Computed values

formula, functional, volume change on adding the dopant [Å3], residual energy E_res after removing the dopant [eV], absolute residual ΔV after dopant removal [Å3]
"Al dopant occupying Si site 1 in layer 1 of an amorphous Ti₀.₅₀(Si,Ge)0.50 contact to Si₀.₅Ge₀.₅ (2 Ge and 2 Si nearest neighbors, sample 13)", r2SCAN meta-GGA, 3.28, 0.00062, 0.010
"B for Si in the film (site 8, with 6 Ti and 2 Si as neighbours) at a contact of amorphous Ti0.50(Si,Ge)0.50 on Si0.5Ge0.5, sample 4", r2SCAN meta-GGA, 1.28, 0.0014, 0.66
"P for Si in plane 3 (site 1, with 4 Si as neighbours) at a contact of amorphous Ti0.33Si0.67 on Si, sample 4", r2SCAN meta-GGA, -3.43, 5e-05, 0.24
Si/amorphous Ti₀.₅₀Si₀.₅₀ interface (sample 7) with As in place of Si at site 2 of layer 2 (neighboring atoms: 1 Ti and 4 Si), r2SCAN meta-GGA, 5.25, 0.014, 2.3
"Se-doped a-Ti₀.₃₃(Si,Ge)0.67/Si₀.₅Ge₀.₅ contact (sample 2, dopant on Ge site 3 in plane 1, next to 1 Ti, 2 Ge and 1 Si)", r2SCAN meta-GGA, 4.23, -0.00047, 0.11
"substitutional As at the Ge site with 1 Ti and 3 Si neighbours (site 3) in the amorphous layer of the a-Ti₀.₅₀(Si,Ge)0.50/Si₀.₅Ge₀.₅ contact (sample 7)", r2SCAN meta-GGA, -0.667, 0.00010, 0.083
"Ga dopant occupying Si site 1 in layer 3 of an amorphous Ni₀.₅₀(Si,Ge)0.50 contact to Si₀.₅Ge₀.₅ (2 Ge and 2 Si nearest neighbors, sample 1)", r2SCAN meta-GGA, 0.723, -0.0016, 0.71
"P for Si in plane 4 (site 1, with 4 Si as neighbours) at a contact of amorphous Hf0.50Si0.50 on Si, sample 3", r2SCAN meta-GGA, 1.47, 0.00024, 0.27
"C in a void of the film (site 3, with 1 Ti and 2 Ge as neighbours) at a contact of amorphous Ti0.50(Si,Ge)0.50 on Si0.5Ge0.5, sample 4", r2SCAN meta-GGA, 0.934, 0.0016, 0.087
"In for Si in plane 1 (site 1, with 3 Ti and 3 Si as neighbours) at a contact of amorphous Ti0.50Si0.50 on Si, sample 7", r2SCAN meta-GGA, 9.55, 0.00036, 0.044
Si/amorphous Ti₀.₆₂Si₀.₃₈ interface (sample 2) with Sb in place of Si at site 4 of layer 2 (neighboring atoms: 1 Ti and 4 Si), r2SCAN meta-GGA, 9.46, 0.00077, 0.19
"Sb_Si on the film side of the a-Ti₀.₅₀(Si,Ge)0.50/Si₀.₅Ge₀.₅ contact (wide sample 4, site 22, neighbors: 7 Ti + 1 Ge + 1 Si)", r2SCAN meta-GGA, 4.61, 6e-05, 0.053